r2SCAN run on tetragonal HfCo4As2 (P4_2/mnm, No. 136), Ga substitutional on As, 1 out of 8 finished: lattice constant a = 7.001 Å, lattice constant c = 3.772 Å, mean distance from the doped site to its 6 nearest neighbours = 2.375 Å, change in volume per atom = -0.270 %
r2SCAN run on TlSe-type InGaTe2 finished: lattice constant a = 8.544 Å, lattice constant c = 6.785 Å